DFT results

1. m-phase HfO2(001) on an amorphous SiO2 layer, O atom (bonded to 2 Si at 1.63 Å and 1 Hf at 2.79 Å; 4.2 Å from the defect's centre; 1.7 Å into the amorphous SiO2 from the interface) at an O vacancy (charge +2; 0.6 Å into the amorphous SiO2 from the interface) in a stack: PBEsol ΔSCF on HSE06 geometries (remark: atoms' shifts narrowly missed their lab check; one small model of the interface; includes this model's interface dipole) O 1s XPS chemical shift from the mean line inside the monoclinic HfO2 layer of the defect-free stack 2.27 eV, initial-state part of the O 1s XPS chemical shift, measured from the mean line position within the monoclinic HfO2 with the defect absent 0.95 eV, screening part of the O 1s XPS chemical shift, measured from the mean line position within the monoclinic HfO2 with the defect absent 1.32 eV